First-principles data

tetragonal PdInSn (P42/mmc), (101) surface plane
functional: RPBE
DFT (RPBE) adsorption energy for C*: 4.56 eV
E_ads of CH3 (RPBE): 0.88 eV
E_ads(C) − E_ads(CH3) (RPBE): 3.68 eV

hexagonal HfWC2 (P63/mmc), (10-14) surface plane
functional: r²SCAN
vacuum work function: 3.9 eV